Cu3Au-type VIr₃, cell and coordinates from the r²SCAN meta-GGA by r²SCAN+SOC + Boltzmann transport with a constant mean free path (remark: the same calculation in r2SCAN missed its lab check) → apparent carrier density from the size of the mean Hall coefficient at 295 K 27.1 ×10²² cm⁻³, Hall mobility at 295 K per nm of mean free path 0.207 cm²/(V s)
cubic Na₂CdPb in F4̄3m, cell and coordinates from the r²SCAN meta-GGA by r²SCAN + Boltzmann transport with a constant mean free path (remark: this method missed its lab check; the bands' parts of the mean Hall coefficient nearly cancel, so unequal scattering could change even its sign) → apparent carrier density from the size of the mean Hall coefficient at 295 K 0.334 ×10²² cm⁻³, Hall mobility at 295 K per nm of mean free path 2.88 cm²/(V s)
hexagonal Zr₅AlSn₃ in P6₃/mcm, cell and coordinates from the r²SCAN meta-GGA by r²SCAN + Boltzmann transport with a constant mean free path (remark: this method missed its lab check; the bands' parts of the mean Hall coefficient nearly cancel, so unequal scattering could change even its sign; so anisotropic that a polycrystal's value can lie far from the mean) → apparent carrier density from the size of the mean Hall coefficient at 295 K 7.76 ×10²² cm⁻³, Hall mobility at 295 K per nm of mean free path 0.367 cm²/(V s)
tetragonal Mo₂B, cell and coordinates from the r²SCAN meta-GGA by HSE06 + Boltzmann transport with a constant mean free path (remark: the same calculation in r2SCAN missed its lab check; the lattice has imaginary phonons at 295 K in one or more functionals) → apparent carrier density from the size of the mean Hall coefficient at 295 K 3.03 ×10²² cm⁻³, Hall mobility at 295 K per nm of mean free path 2.36 cm²/(V s)
orthorhombic ZrPdSb in Pnma, structure optimized with r2SCAN, axes chosen so that c > a > b by r²SCAN+SOC + Boltzmann transport with a constant mean free path (remark: the same calculation in r2SCAN missed its lab check) → apparent carrier density from the size of the mean Hall coefficient at 295 K 0.814 ×10²² cm⁻³, Hall mobility at 295 K per nm of mean free path 2.73 cm²/(V s)
tetragonal Nb₅Pd₄P₄ in I4/m, cell and coordinates from the r²SCAN meta-GGA by PBEsol + Boltzmann transport with a constant mean free path (remark: the same calculation in r2SCAN missed its lab check) → apparent carrier density from the size of the mean Hall coefficient at 295 K 2.05 ×10²² cm⁻³, Hall mobility at 295 K per nm of mean free path 1.34 cm²/(V s)
cubic NaAu₂ in Fd3̄m, cell and coordinates from the r²SCAN meta-GGA by r²SCAN + Boltzmann transport with a constant mean free path (remark: this method missed its lab check; the bands' parts of the mean Hall coefficient nearly cancel, so unequal scattering could change even its sign) → apparent carrier density from the size of the mean Hall coefficient at 295 K 3.92 ×10²² cm⁻³, Hall mobility at 295 K per nm of mean free path 1.04 cm²/(V s)
half-Heusler MgPdSb, cell and coordinates from the r²SCAN meta-GGA by HSE06 + Boltzmann transport with a constant mean free path (remark: the same calculation in r2SCAN missed its lab check) → apparent carrier density from the size of the mean Hall coefficient at 295 K 2.66 ×10²² cm⁻³, Hall mobility at 295 K per nm of mean free path 2.06 cm²/(V s)
Na2Au in I4/mcm, r2SCAN structure by LAK + Boltzmann transport with a constant mean free path (remark: the same calculation in r2SCAN missed its lab check; so anisotropic that a polycrystal's value can lie far from the mean) → apparent carrier density from the size of the mean Hall coefficient at 295 K 3.15 ×10²² cm⁻³, Hall mobility at 295 K per nm of mean free path 1.26 cm²/(V s)
cubic PtAg₃ in Pm3̄m, cell and coordinates from the r²SCAN meta-GGA by r²SCAN + Boltzmann transport with a constant mean free path (remark: this method missed its lab check; the bands' parts of the mean Hall coefficient nearly cancel, so unequal scattering could change even its sign) → apparent carrier density from the size of the mean Hall coefficient at 295 K 9.99 ×10²² cm⁻³, Hall mobility at 295 K per nm of mean free path 0.595 cm²/(V s)
rhombohedral ZrCo₃B₂ in R3̄m, cell and coordinates from the r²SCAN meta-GGA by PBEsol + Boltzmann transport with a constant mean free path (remark: the same calculation in r2SCAN missed its lab check; so anisotropic that a polycrystal's value can lie far from the mean) → apparent carrier density from the size of the mean Hall coefficient at 295 K 3.34 ×10²² cm⁻³, Hall mobility at 295 K per nm of mean free path 1.07 cm²/(V s)
fcc K, cell and coordinates from the r²SCAN meta-GGA by HSE06 + Boltzmann transport with a constant mean free path (remark: the same calculation in r2SCAN missed its lab check) → apparent carrier density from the size of the mean Hall coefficient at 295 K 1.30 ×10²² cm⁻³, Hall mobility at 295 K per nm of mean free path 2.09 cm²/(V s)
hexagonal YPtIn in P6̄2m, cell and coordinates from the r²SCAN meta-GGA by r²SCAN+SOC + Boltzmann transport with a constant mean free path (remark: the same calculation in r2SCAN missed its lab check; so anisotropic that a polycrystal's value can lie far from the mean) → apparent carrier density from the size of the mean Hall coefficient at 295 K 1.26 ×10²² cm⁻³, Hall mobility at 295 K per nm of mean free path 2.73 cm²/(V s)
tetragonal LaNiPO in P4/nmm, cell and coordinates from the r²SCAN meta-GGA by PBEsol + Boltzmann transport with a constant mean free path (remark: the same calculation in r2SCAN missed its lab check; so anisotropic that a polycrystal's value can lie far from the mean; numerically unsure, as it hardly conducts in one direction) → apparent carrier density from the size of the mean Hall coefficient at 295 K 28.9 ×10²² cm⁻³
TaNi2 in I4/mmm, r2SCAN structure by LAK + Boltzmann transport with a constant mean free path (remark: the same calculation in r2SCAN missed its lab check; the lattice has imaginary phonons at 295 K in one or more functionals) → apparent carrier density from the size of the mean Hall coefficient at 295 K 6.19 ×10²² cm⁻³, Hall mobility at 295 K per nm of mean free path 0.716 cm²/(V s)
A15 Zr₃Au in Pm3̄n, cell and coordinates from the r²SCAN meta-GGA by LAK + Boltzmann transport with a constant mean free path (remark: the same calculation in r2SCAN missed its lab check; the mean Hall coefficient's sign depends on the scattering that is assumed) → apparent carrier density from the size of the mean Hall coefficient at 295 K 20.5 ×10²² cm⁻³, Hall mobility at 295 K per nm of mean free path 0.207 cm²/(V s)
hexagonal Hf₆CoBi₂ in P6̄2m, cell and coordinates from the r²SCAN meta-GGA by HSE06 + Boltzmann transport with a constant mean free path (remark: the same calculation in r2SCAN missed its lab check; so anisotropic that a polycrystal's value can lie far from the mean) → apparent carrier density from the size of the mean Hall coefficient at 295 K 0.407 ×10²² cm⁻³
Hf5Sn4 in P63/mcm, r2SCAN structure by r²SCAN + Boltzmann transport with a constant mean free path (remark: this method missed its lab check; the bands' parts of the mean Hall coefficient nearly cancel, so unequal scattering could change even its sign; so anisotropic that a polycrystal's value can lie far from the mean) → apparent carrier density from the size of the mean Hall coefficient at 295 K 1.86 ×10²² cm⁻³, Hall mobility at 295 K per nm of mean free path 1.47 cm²/(V s)
hexagonal CaHg₂ in P6/mmm, cell and coordinates from the r²SCAN meta-GGA by HSE06 + Boltzmann transport with a constant mean free path (remark: the same calculation in r2SCAN missed its lab check) → apparent carrier density from the size of the mean Hall coefficient at 295 K 2.10 ×10²² cm⁻³, Hall mobility at 295 K per nm of mean free path 1.94 cm²/(V s)
orthorhombic YPt₂Si in Pnma, r2SCAN-optimized geometry, lattice parameters a > b > c by LAK + Boltzmann transport with a constant mean free path (remark: the same calculation in r2SCAN missed its lab check) → apparent carrier density from the size of the mean Hall coefficient at 295 K 1.34 ×10²² cm⁻³, Hall mobility at 295 K per nm of mean free path 1.96 cm²/(V s)
BaCu2Ga in R-3m, r2SCAN structure by PBEsol + Boltzmann transport with a constant mean free path (remark: the same calculation in r2SCAN missed its lab check; so anisotropic that a polycrystal's value can lie far from the mean) → apparent carrier density from the size of the mean Hall coefficient at 295 K 3.42 ×10²² cm⁻³, Hall mobility at 295 K per nm of mean free path 1.29 cm²/(V s)
tetragonal Mg₂Ir₅ZnB₂ in P4/mbm, cell and coordinates from the r²SCAN meta-GGA by HSE06 + Boltzmann transport with a constant mean free path (remark: the same calculation in r2SCAN missed its lab check; so anisotropic that a polycrystal's value can lie far from the mean) → apparent carrier density from the size of the mean Hall coefficient at 295 K 7.18 ×10²² cm⁻³, Hall mobility at 295 K per nm of mean free path 0.686 cm²/(V s)
hexagonal Mg₃Hg in P6₃/mmc, cell and coordinates from the r²SCAN meta-GGA by HSE06 + Boltzmann transport with a constant mean free path (remark: the same calculation in r2SCAN missed its lab check) → apparent carrier density from the size of the mean Hall coefficient at 295 K 1.19 ×10²² cm⁻³, Hall mobility at 295 K per nm of mean free path 2.64 cm²/(V s)
tetragonal Pt₃Sb in I4/mmm, cell and coordinates from the r²SCAN meta-GGA by HSE06 + Boltzmann transport with a constant mean free path (remark: the same calculation in r2SCAN missed its lab check; so anisotropic that a polycrystal's value can lie far from the mean) → apparent carrier density from the size of the mean Hall coefficient at 295 K 0.383 ×10²² cm⁻³, Hall mobility at 295 K per nm of mean free path 3.07 cm²/(V s)